Within RPBE + Boltzmann transport, stage-1 LiC$_{6}$ (remark: the same calculation in r2SCAN missed its lab check) is found to have a phonon-limited resistivity at 673 K (along a) of 15.8 μΩ cm, a phonon-limited resistivity at 673 K (along c) of 149 μΩ cm and a phonon-limited resistivity at 673 K (averaged over directions) of 22.4 μΩ cm.
the gas-phase reaction BiF3 → BiF2 + F was studied in a collision-limit estimate on ωB97M-V//PBE0-D3(BJ) (remark: not checked against measurements), where its log10 of an upper bound on the high-pressure rate constant in s⁻¹ (200 °C) equals -29.8, its log10 of an upper bound on the high-pressure rate constant in s⁻¹ (300 °C) equals -21.6 and its log10 of an upper bound on the high-pressure rate constant in s⁻¹ (400 °C) equals -15.9.